First-principles data

crystal & functional & remark & result \\
\hline
decomposition of surface-bound CH$_{3}$C(C)CHC(C)CH$_{3}$ to surface-bound CH$_{3}$C(C)CHC(C)CH$_{2}$ and hydrogen adatom on Ru(0001) & harmonic transition-state theory on rev-vdW-DF2 & this method missed its lab check on barriers & log₁₀ of the forward rate constant k$_{f}$ (s⁻¹) at 200 °C 3.5; log₁₀ of the forward rate constant k$_{f}$ (s⁻¹) at 300 °C 5.1; log₁₀ of the forward rate constant k$_{f}$ (s⁻¹) at 400 °C 6.3; log10(k$_{rev}$/s⁻¹) at 300 °C, per site at unit coverages 5.2 \\
the reaction SiF2(CH3)2* → SiF(CH3)2* + F* on Mo(110) & harmonic transition-state theory on rev-vdW-DF2 & this method missed its lab check on barriers & log₁₀ of the forward rate constant k$_{f}$ (s⁻¹) at 200 °C 5.8; log₁₀ of the forward rate constant k$_{f}$ (s⁻¹) at 300 °C 6.6; log₁₀ of the forward rate constant k$_{f}$ (s⁻¹) at 400 °C 7.2; log10(k$_{rev}$/s⁻¹) at 300 °C, per site at unit coverages 2.6; base-10 logarithm of the reactive sticking coefficient at 300 °C -5.7 \\